formula  symmetry  functional  average volume per atom [Å³/atom]
Ru4C  #221  DFT-PBE  13